DFT results

HSE06 ΔSCF on r2SCAN+rVV10 geometries gives an N atom (in C12H31MoN4; bonded to C and Mo) of the adsorbed product of the step O-H* + Mo(NtBu)2(NMe2)2 → O-Mo(NtBu)(NHtBu)(NMe2)2* on α-cristobalite SiO2 (101) with silanol number αOH = 4.9 nm⁻² (single silanols) (coverage 0.61 per nm²) (remark: not checked against measurements; the product may have lower forms) a core-level N 1s binding-energy shift (relative to N bonded to C and Mo in gaseous Mo(NtBu)2(NMe2)2) of 1.36 eV.
r2SCAN ΔSCF on r2SCAN+rVV10 geometries predicts that an N atom (bonded to 2 H and N, and to Si of the surface; donating an H bond to N) of intact adsorbed N2H4 on amorphous Si3N4 surface with 4.3 NH2 and 4.3 NH groups per nm² (coverage 0.86 per nm²) (remark: not checked against measurements; one small patch, and a learned potential made the glass; the surface is metastable, as it has a lower form) has a N 1s CLS vs. the N site with 2 H and one N as bonded neighbors in gas-phase N2H4 of -1.04 eV, an initial-state N 1s CLS vs. N with 2 H and one N as nearest neighbors in N2H4 vapor of 1.04 eV and a N 1s BE shift due to final-state effects (ref. N bound to 2 H and N in N2H4 vapour) of -2.08 eV.
HSE06 ΔSCF on r2SCAN geometries gives the Ru_Ga defect in GaN (gallium mononitride) (charge +1, atom: N with 1 Ru at 1.95 Å and 3 Ga at 1.98 to 1.99 Å, 1.9 Å from the defect) (remark: such values missed their lab check) a N 1s core-level binding energy shift from the defect-free crystal of 0.85 eV.
PBEsol ΔSCF on r2SCAN+rVV10 geometries predicts that an N atom (bonded to 2 C) of intact adsorbed 1,2,4-triazole on hydroxylated monoclinic HfO2(-111), with 2.3 terminal OH and 2.3 bridging OH per nm² (coverage 0.76 per nm²) (remark: not checked against measurements) has a core-level N 1s binding-energy shift (relative to N bonded to 2 C in gaseous triazole) of -0.70 eV.